Simulation summary

Formula & Symmetry & System & Theory & net magnetization [μB/atom] \\
\hline
GaMn & P4/mmm & on the lattice of NiMn & PBEsol & 0.00 \\
CrGaS$_2$Cl$_2$ & - & two-dimensional crystal & r²SCAN & 0.50 \\